Simulation summary

Task: estimate the r2SCAN result for Ag2CdGeO4 (I-4).
Answer: EFG tensor eigenvalue V$_{zz}$ for Cd 20.4 ×10²¹ V/m², Cd quadrupolar asymmetry parameter η$_{Q}$ 0.00, EFG tensor eigenvalue V$_{zz}$ for Ge -0.82 ×10²¹ V/m², Ge quadrupolar asymmetry parameter η$_{Q}$ 0.00, magnitude of e²qQ/h at the Ge site 3.89 MHz and highest nuclear quadrupole resonance frequency of germanium 0.648 MHz

Q: What does r2SCAN give for lanthanum palladium indium germanide (La$_{2}$Pd$_{4}$InGe$_{3}$) (P$\bar{4}$m2, no. 115)?
A: The absorption cross section per unit volume of a small sphere in water from 400 to 700 nm is 24 μm²/μm³ and the absorption cross section per unit volume of a small sphere in water from 700 to 1350 nm is 7.1 μm²/μm³.

Q: What does r2SCAN+rVV10 give for C$_{7}$H$_{6}$N$_{2}$O$_{8}$ (C2, no. 5)?
A: The m$_{e}$* along b is 4.1 m₀, the conduction-band effective mass at 10° from the c axis is 6.7 m₀ and the electron effective mass at 10° from the normal to the bc plane is 14 m₀.

Task: estimate the r2SCAN result for nickel platinum boride (NiPt$_{2}$B) (Pnma, no. 62).
Answer: free-carrier plasma frequency 3.71 eV, root mean square (RMS) electron velocity on the Fermi surface 3.35 ×10⁵ m/s, product of resistivity and mean free path 13.3 ×10⁻¹⁶ Ω m², minimum plasma energy ħω_p 3.55 eV, maximum plasma frequency 3.82 eV and ρλ along the most favorable axis 11.9 ×10⁻¹⁶ Ω m²

Q: What does r2SCAN give for BaPtZn2Sn (I4mm)?
A: The volume per atom is 23.2 A^3/atom.

Q: What does r2SCAN give for Mg4Ni5Sb4 (R3m)?
A: The volume per atom is 17.1 A^3/atom.

Q: What does r2SCAN give for scandium magnesium antimonide (Sc$_{2}$MgSb$_{2}$) (P4/mbm, no. 127)?
A: The shortest Sc–Sb bond length is 2.91 Å and the shortest Mg–Sb bond length is 2.95 Å.

Q: What does r2SCAN give for lanthanum rhodium indium silicide (La$_{3}$RhIn$_{3}$Si$_{2}$) (P$\bar{6}$2m, no. 189)?
A: The EFG tensor eigenvalue V$_{zz}$ for In is -14.9 ×10²¹ V/m², the In quadrupolar asymmetry parameter η$_{Q}$ is 0.17, the magnitude of e²qQ/h at the In site is 278 MHz, the highest nuclear quadrupole resonance frequency of indium is 46.2 MHz, the EFG tensor eigenvalue V$_{zz}$ for Si is -4.82 ×10²¹ V/m² and the Si quadrupolar asymmetry parameter η$_{Q}$ is 0.00.